{"formula": "Ni9Bi", "sg": "P-3", "case": "double counting: fixed, kelvin: 600", "xc": "PBEsol+DMFT at 600 K with a fixed double counting, paramagnetic", "paramagnet's gap by DMFT [eV]": 0.0, "mass enhancement by DMFT": 2.0, "electronic heat capacity coefficient γ by DMFT, per formula unit [mJ/(mol K²)]": 147.5, "paramagnet's largest lasting local moment along one axis by DMFT [μB]": 0.3, "largest instantaneous local moment along one axis by DMFT [μB]": 1.04}